Calculated properties

Lu4Ag2LiCuS8 (space group No. 8) was studied in RPBE, where its direction-averaged hole mass mh (harmonic mean) equals 0.790 mₑ and its alloy formation enthalpy from the Pm parent compounds Lu2AgCuS4 and Lu2AgLiS4 equals 2.170 meV per atom. Within DFT-HSE06, Zn5C2Te (space group No. 157) (under -2% of biaxial strain in the (0001) plane (on the ordered crystal's own axes)) is found to have a calculated largest energy gap near the Fermi level of 0.682 eV and a calculated occupied-unoccupied gap of 0.682 eV. Within DFT-r2SCAN, the (11-20) surface of WC-type NbN (space group No. 187) (10.3 Å film) is found to have a surface energy σ of 3.19 J/m^2. γ-Mg2SiO4 was studied in HSE06@PBE, where its calculated largest energy gap near the Fermi level equals 7.063 eV and its calculated occupied-unoccupied gap equals 7.063 eV. When Mg2SiO4 (forsterite, Pnma) is measured, the band gap is 8.4 eV (single crystal). Within r2SCAN+rVV10, ilmenite-type MnSnO3 is found to have a largest local spin magnetic moment μ_spin of 4.141 Bohr magnetons. Ba2LiOsO6 (space group No. 225) was studied in DFT-PBEsol (remark: doubtful), where its density of states N(E) averaged over approximately EF ± 0.4 eV equals 0.370 states/eV per atom. In2GaAlO6 (space group R-3) was studied in DFT-PBEsol, where its static dielectric constant κ equals 23.3. Al3InN4 (space group No. 156) was studied in PET-MAD-S 1.6 (machine-learned potential) (remark: doubtful: the cell and its end members may not have kept one structure), where its alloy formation enthalpy from the P63mc parent compounds AlN and InN equals 89.56 meV per atom. The (11-20) surface of In2PSb (space group P3m1) (8.7 Å film) was studied in DFT-PBEsol, where its electron affinity (EA) equals 3.88 eV. Within DFT-PBEsol, the (11-20) surface of SnCdSeTe (space group R3m) (6.4 Å film) is found to have a mean nearest-neighbour (NN) spacing of 2.723 angstrom, a separation of the film's two opposite outermost atomic planes of 5.344 angstrom and a shortest nearest-neighbor distance of 2.634 angstrom. Sb substituting for Bi in rhombohedral Bi (space group R-3m) (12.5% Sb) was studied in DFT-r2SCAN (remark: doubtful), where its density of states N(E) averaged over approximately EF ± 0.4 eV equals 0.153 states/eV per atom. Within DFT (LDA), Pb4S2TeSe (space group No. 42) is found to have an electron effective mass of 0.12 mₑ.